Computed values

S₅SiTi₂ (space group R3̄m); r2SCAN+rVV10; density: 3.04 g/cc; energy relative to the most stable decomposition products: 164 meV per atom; atomization energy per atom: 4.92 eV per atom; electronic density of states at the Fermi level N(EF): 0.26 per eV per atom
MnORuTiZr₃ (space group F4̄3m); DFT (r2SCAN); largest local moment: 3.01 μ_B; saturation magnetisation μ_0M_s: 0.00 T; modulus of the electron spin polarization P(EF): 0.00 %; energy change from FM to the most stable non-FM ordering: -24 meV per magnetic atom